Q: What does HSE06 give for Sc2PbTiO6 (R3, No. 146)?
A: The computed minimum vertical band gap is 3.978 eV.

Task: estimate the HSE06 result for ordered Ta1.5Nb1.5Ir (R32, No. 155).
Answer: electronic DOS in a window of about ±0.2 eV centered on the Fermi energy 0.318 states/eV per atom

Task: estimate the r2SCAN result for TiMoGe2Si2 (C2, No. 5).
Answer: theoretical density 6.543 g/cm3, nearest-neighbor distance averaged over all atoms 2.540 Å, lattice constant a 4.765 Å, b-axis lattice constant 8.538 Å, unit cell dimension c 4.916 Å and cell angle beta (conventional cell) 118.8 deg

Task: estimate the r2SCAN+SOC result for HfPdIn2 (P4/mmm, No. 123).
Answer: electronic DOS in a window of about ±0.2 eV centered on the Fermi energy 0.349 states/eV per atom and mean Fermi speed 6.517 10⁵ m/s

Q: What does optB88-vdW give for diamond cubic tin (biaxially strained by -1% in the (111) plane)?
A: The electronic DOS in a window of about ±0.2 eV centered on the Fermi energy is 0.090 states/eV per atom, the strain-induced change in total energy is 1.685 meV per atom and the direction-averaged in-plane stress σ_ip (positive for tension) is -0.760 GPa.

Q: What does PBEsol give for BaPbMgO2Br2 (Cm, No. 8)?
A: The lowest optical phonon frequency at Γ (imaginary shown as negative) is 63.31 1/cm, the average high-frequency dielectric constant is 4.402 and the directionally averaged long-wavelength refractive index is 2.098.

Task: estimate the GFN1-xTB (tight binding) result for B4AsP3 (P-43m).
Answer: atomic volume 12 Å³/atom

Q: What does PBEsol give for Mg3HgS3Se (Cm) (remark: without LO-TO splitting)?
A: The ω_max(Γ) is 341 1/cm.

Task: estimate the r2SCAN result for MoTa2VC2 (Pm).
Answer: atomic volume 13 Å³/atom

Q: What does HSE06+D3(BJ) give for CuNCO (Cmcm)?
A: The effective mass of electrons is 0.60 m_e.

Q: What does optB86b-vdW give for Lu3InS (Pm-3m) (on the lattice of Sc3InS)?
A: The electronic DOS in a window of about ±0.2 eV centered on the Fermi energy is 0.374 states/eV per atom.

Q: What does r2SCAN+D3(BJ)-ATM give for Nb2ZrTiS4Se4 (C2/m)?
A: The atomic volume is 22 Å³/atom.